- an isolated pair of neutral Na and Os atoms, lowest electronic state found, classical scattering by the repulsive part of the potential, by centre-of-mass energy: scalar-relativistic PBE0 (remark: not checked against measurements) momentum-transfer cross section (at 100 eV) 3.62 Å², momentum-transfer cross section (at 300 eV) 2.17 Å², momentum-transfer cross section (at 1000 eV) 1.11 Å², momentum-transfer cross section (at 3000 eV) 0.560 Å²
- bare RuAl (110) substrate, Cl atom (bonded to Mo) of intact adsorbed MoOCl4, coverage = 1.00/nm2: RPBE ΔSCF on r2SCAN+rVV10 geometries (remark: its lab check passed, but had no case like this; at best metastable, as a reacted form is lower; a charge-transfer final state, so the main line may lie higher) core-level Cl 2p3/2 binding energy (from the Fermi level, calibrated to one measured line) 197.81 eV
- a single Ir adatom on Ta(110) under 3% of biaxial tension: transition-state theory on PBEsol with r2SCAN+rVV10's prefactor (remark: not checked against measurements) rate per path of hopping in the easiest direction (25 °C) 0.0031 s⁻¹, rate per path of hopping in the easiest direction (100 °C) 2.6 s⁻¹, rate per path of hopping in the easiest direction (250 °C) 5700 s⁻¹, rate per path of hopping in the easiest direction (400 °C) 400000 s⁻¹
- Ni5Ga3Sn2 (space group Cmcm), r2SCAN structure, axes a < c < b: HSE06 + Boltzmann transport with a constant relaxation time (remark: the same calculation in r2SCAN missed its lab check on Hall coefficients for a constant mean free path; so anisotropic that a polycrystal's value can lie far from the mean) ordinary weak-field Hall coefficient at 295 K (negative if electron-like) (field along a) 1.60 ×10⁻¹⁰ m³/C, ordinary weak-field Hall coefficient at 295 K (negative if electron-like) (field along b) 0.607 ×10⁻¹⁰ m³/C, ordinary weak-field Hall coefficient at 295 K (negative if electron-like) (field along c) 1.09 ×10⁻¹⁰ m³/C, ordinary weak-field Hall coefficient at 295 K (negative if electron-like) (averaged over directions) 1.10 ×10⁻¹⁰ m³/C
- AlH$_3$Br* + TiBr$_3$* ⟶ TiHBr$_3$* + AlH$_2$Br* step at the Al-terminated γ-TiAl (110) slab: rev-vdW-DF2 (remark: this method puts whole depositions too far uphill; a bond is so stretched that an adsorbate may be little more than its pieces) reaction energy (each species adsorbed separately) -0.25 eV
- gallium zinc oxide (amorphous, 1 Ga per 1 Zn), O atom (bonded to 2 Ga and 1 Zn; 3.44 Å from the defect) at an O vacancy (charge 0; the missing O was bonded to 1 Ga and 2 Zn; nearest metals Ga at 1.4 Å, Zn at 1.6 Å, Zn at 2.2 Å, Ga at 3.1 Å and Ga at 3.5 Å): r²SCAN (remark: such values missed their lab check; a learned potential made the glass) quadrupole coupling C_Q of ¹⁷O 5.09 MHz, field-gradient asymmetry η 0.37
- zinc blende AlN with In on 25% of the cation sites, stress-free, one quasi-random Al36In12N48 cell: GGA-PBEsol (remark: not checked against measurements) energy relative to the wurtzite phase 29.7 meV per formula unit
- Heusler Cu$_2$InZr, crystal structure from r2SCAN: r2SCAN + Boltzmann transport with a constant mean free path (remark: not checked against measurements) transverse orbital magnetoresistance Δρ/ρ (averaged over three axes, with field times mean free path at 100 T nm) 0.20 %, transverse orbital magnetoresistance Δρ/ρ (averaged over three axes, with field times mean free path at 1000 T nm) 11 %, longitudinal orbital magnetoresistance Δρ/ρ (averaged over three axes, with field times mean free path at 100 T nm) 0.27 %, longitudinal orbital magnetoresistance Δρ/ρ (averaged over three axes, with field times mean free path at 1000 T nm) 14 %
- amorphous In-Ga-Zn oxide (In:Ga:Zn = 1:3:2), Ga atom (bonded to 5 O at 1.84 to 2.09 Å), defect-free, quenched sample 7: LAK on r2SCAN geometries (remark: such values missed their lab check; a learned potential made the glass; the sign means little, as η is near 1) quadrupole coupling C_Q of ⁷¹Ga 16.7 MHz
- gaseous Rh(dmap)3, dmap: 1-dimethylamino-2-propoxo: ωB97M-V//PBE0-D3(BJ) ground-state spin multiplicity 1
- aqueous cleavage of the Si-O bond of Si(CH2NH2)(OH)2-OSiH3 (a cluster model of a low-k film or a silane's monolayer) by HF2⁻, associative pathway, 3 additional explicit waters, etchant concentration 1 mol/L: r2SCAN-D4/SMD//B3LYP-D4 (remark: this method missed its lab check) Gibbs energy barrier at 25 °C (largest rise from the reactants or any minimum reached first) 45.5 kJ/mol, log10 of the Eyring rate per bond in s⁻¹ (25 °C, 1 mol/L of etchant) 4.8
- hydrogenated amorphous silicon carbonitride (SiCN:H) with 21% H (modelled as Si46N32C26H28), reaction Si-C + H2O → Si-OH + H-C of one molecule with one Si-C bond, at one 1.92 Å bond picked for a low transition state, with the attacked Si bonded to 1 H, 1 N and 2 C, and the leaving C to 1 H and 3 Si at angles of 97°, 112° and 133° to the bond: PBE0-D3(BJ) on r2SCAN+rVV10 geometries (remark: the glass is a bond-switching model; this glass's gap and easiest reactions may be those of defects) computed gap of the cell at Γ (before the molecule comes) 4.64 eV, computed gap of the cell at Γ (with the molecule beside it, before it reacts) 4.63 eV, computed gap of the cell at Γ (at the transition state) 4.15 eV, computed gap of the cell at Γ (in the product) 4.45 eV
- electron-induced heterolytic cleavage BCl$_2$(NCO) → BCl(NCO)⁺ + Cl⁻ in the gas phase: r2SCAN-D4//ωB97X-D3(BJ) (remark: not checked against measurements) thermochemical threshold energy at 0 K 8.45 eV
- gas-phase reaction Rh(EtCp)(CO)2 → Rh(CO)2 + EtCp: a collision-limit estimate on PBE0-D3(BJ) (remark: not checked against measurements) log10 of an upper bound on the high-pressure rate constant in s⁻¹ (200 °C) -18.8, log10 of an upper bound on the high-pressure rate constant in s⁻¹ (300 °C) -11.9, log10 of an upper bound on the high-pressure rate constant in s⁻¹ (400 °C) -7.0
- aqueous conversion of [CoF4(H2O)2]⁻ (octahedral, singlet) to [CoF4(H2O)2]⁻ (octahedral, quintet): PBE0-D3(BJ)/SMD//B3LYP-D4 with no outer waters (remark: not checked against measurements) standard Gibbs energy change at 25 °C -55.0 kJ/mol
- α-cristobalite SiO2(101) with 4.9 single silanols per nm², N atom (in C6H16NSi; bonded to 2 C and Si; accepting an H bond from O) of the adsorbed product of the step O-H* + SiMe3(NEt2) → O-SiMe2(NEt2)* + CH4, coverage 0.61 per nm²: HSE06 ΔSCF on r2SCAN+rVV10 geometries (remark: its lab check passed, but had no case like this; the product may have lower forms) core-level N 1s binding energy (from the vacuum level of the adsorbate-free surface, calibrated to one measured line) 404.27 eV